With r²SCAN, we obtain for gallium(III) selenide (I4₁md, #109) (remark: without LO-TO splitting) a maximum zone-center phonon frequency (no LO-TO splitting) of 304 cm⁻¹.

With r²SCAN, we obtain for Ag₃SeO₄F (P-43m, #215) (remark: without LO-TO splitting) a maximum zone-center phonon frequency (no LO-TO splitting) of 813 cm⁻¹.

With r²SCAN+rVV10, we obtain for TiTeH2 (R-3m) (remark: without LO-TO splitting) a maximum zone-center phonon frequency (no LO-TO splitting) of 1273 cm⁻¹.

With MACE-MPA-0 (machine-learned potential), we obtain for CaAg₂GaGe (I4mm, #107) (remark: without LO-TO splitting) a maximum zone-center phonon frequency (no LO-TO splitting) of 196 cm⁻¹.